Task: estimate the rev-vdW-DF2 result for the splitting of surface-bound AlI3 into surface-bound AlI2 and I on the Al/Ni-terminated (110) face of NiAl already carrying 22.4 adsorbed nickel atoms per square nanometer (slab area 0.94 × 10⁻¹⁴ cm² per cell) (remark: this method missed its lab check on clean surfaces' barriers; no saddle was found on the path; a reactant or product has no intact minimum).
Answer: apparent barrier along the proposed path, referenced to the gas-phase reactant -3.67 eV

Q: What does r2SCAN molecular dynamics give for one impact of a neutral 25 eV Ar atom on clean (100) surface of MgO (0° (normal) incidence, 1.09 Å from O and 1.11 Å from Mg, both at zero depth, 0 K, depth below the topmost host atom, negative for positions above it) (remark: the total energy wasn't well conserved; one trajectory, not a mean)?
A: The increase in potential energy at t = 38.1 fs is 12.32 eV, the increase in potential energy at t = 79 fs is 19.39 eV, the increase in potential energy at t = 129.9 fs is 11.10 eV, the increase in potential energy at t = 154.5 fs is 7.97 eV, the increase in potential energy at t = 165.7 fs is 7.47 eV and the increase in potential energy at t = 188.1 fs is 7.78 eV.

Q: What does DFT-r2SCAN give for polar o-ZrO2 with 6.25% of the cations replaced by La and 1.56% of the O sites left vacant as compensation (Zr30La2O63 SQS supercell, one configuration, matched to the polar phase's (111) plane at -3% biaxial strain, own lowest-energy orientation) (remark: not checked against measurements)?
A: The total energy difference with respect to the Pca2_1 ferroelectric film is -1.5 meV per formula unit.

Q: What does PBEsol on r2SCAN geometries give for Li on Ru's site in amorphous Ru80P20 (mean over sites) (remark: not checked against measurements; a learned potential made the glass; only 2 sites gave a value; sites were chosen for an easy hop of the host's atom)?
A: The vacancy binding energy, Eb, with a neighbouring Ru vacancy (positive if attractive) is 0.13 eV and the barrier to jump into a neighbouring Ru vacancy is 0.37 eV.